First-principles data

- gas-phase dissociation of the loosely bound AgCl(N2)⁻ complex into Ag(N2)⁻ and Cl: ωB97M-V//ωB97X-D3(BJ) (remark: not checked against measurements) 0 K dissociation energy 3.68 eV
- gaseous Se(iPr)2, name: diisopropylselenium: ωB97M-V//ωB97X-D3(BJ) (remark: not checked against measurements; spin-contaminated; the ion is at best metastable) VDE (anion optimizes to a loose complex of fragments) 1.99 eV
- amorphous Al2O3 with 7.2 OH per 100 Å² of surface, reaction O-H* + MoOCl4 → O-MoOCl3* + HCl at a full inhibitor layer of ethanol (bound by EtOH + OH* → C2H5O* + H2O; 5.4 per nm²), less one molecule per cell,, surface cell area 1.11 nm², p = 10 Pa: transition-state theory on optB88-vdW//r2SCAN+rVV10 (remark: not checked against measurements; from a constrained structure, not a true saddle; one patch of a glass that a learned potential made; the slab has a lower form; with estimated vibrations) log10 of the site-normalised net rate (s⁻¹) at 250 °C, parallel reactions not considered -10.0, log10 of the site-normalised net rate (s⁻¹) at 400 °C, parallel reactions not considered -7.9, log10 of the site-normalised net rate (s⁻¹) at 550 °C, parallel reactions not considered -6.5
- amorphous Si3N4 with surface densities of 4.3 NH2 and 4.3 NH per nm², WF6 adsorbed on a full inhibitor layer of acetic acid (bound by AcOH + NH2* → C2H3O2* + NH3; 4.3 per nm²), 1.16 nm² periodic slab model: transition-state theory on optB88-vdW//r2SCAN+rVV10 (remark: not checked against measurements; one patch of a glass that a learned potential made; the slab has a lower form; with estimated vibrations) Arrhenius E_a for molecular desorption at 400 °C 0.42 eV, log10 of the rate constant for non-dissociative desorption in s⁻¹ at 250 °C 11.4, log10 of the rate constant for non-dissociative desorption in s⁻¹ at 400 °C 12.3, log10 of the rate constant for non-dissociative desorption in s⁻¹ at 550 °C 12.9
- wurtzite GaN (P63mc), Al on Ga's site, charge 0, atom: N with 1 Al at 1.89 Å and 3 Ga at 1.96 Å, 1.9 Å from the defect: HSE06 ΔSCF on r2SCAN geometries (remark: such values missed their lab check) N 1s BE shift vs. pristine crystal -0.08 eV
- bond scission in a free As(CF3)3 molecule to form As(CF3)2 and CF3: B2GP-PLYP-D3(BJ)//ωB97X-D3(BJ) (remark: not checked against measurements) bond strength (BDE, 0 K) 2.52 eV
- reaction CH2CCCH2CHC* + O* → CH2CCCHCHC* + OH* on the Ir(211) surface: RPBE//rev-vdW-DF2 (remark: not checked against measurements) ΔE_r (each adsorbed species calculated separately) 0.22 eV
- Ge-doped monoclinic Hf0.5Zr0.5O2 (P21/c) with 6.25% of cation sites substituted, epitaxially strained to the (111) plane of the polar phase at +1% biaxial strain, in its own lowest-energy orientation, single Hf15Zr15Ge2O64 SQS: HSE06 on r2SCAN+rVV10 geometries (remark: not checked against measurements; the monoclinic phase is strongly distorted) E_HOMO − E_HOMO(polar Pca2_1 film), anion-aligned -0.15 eV, CBM relative to the polar Pca21 film's CBM, anion-aligned -0.04 eV
- gas-phase reaction WO2I → WOI + O: optB88-vdW//PBE0-D3(BJ) (remark: not checked against measurements) molar reaction enthalpy at 298 K 734.7 kJ/mol
- the gas-phase dissociative ionization e⁻ + BOCl2 → BCl2 + O⁺ + 2 e⁻: r2SCAN-D4//ωB97X-D3(BJ) (remark: not checked against measurements) thermodynamic threshold energy at 0 K 19.56 eV
- gaseous SnMeCl2, name: dichloro(methyl)tin: ωB97X-D3(BJ) ZPE 1.039 eV, lowest harmonic wavenumber ν̃_min 68 cm^-1, highest vibrational frequency in the harmonic approximation 3203 cm^-1
- InGaZnO4 in the amorphous state, O atom (of a hydroxyl; neighbours Zn at 2.02 Å (which has 5 O), Zn at 2.08 Å (4 O), In at 2.39 Å (6 O); H at 0.979 Å; 0.98 Å from the defect) at interstitial H (charge +1; as a hydroxyl; nearest metals Zn at 2.4 Å, Zn at 2.5 Å, Zn at 2.5 Å, In at 2.7 Å and Ga at 2.9 Å): LAK with a full core hole on r2SCAN geometries (remark: such values missed their lab check; a learned potential made the glass) O K-edge onset energy relative to that of the same atom in the defect-free cell 2.04 eV, change in oxygen K-edge X-ray absorption centroid energy from that of the same atom without the defect 0.84 eV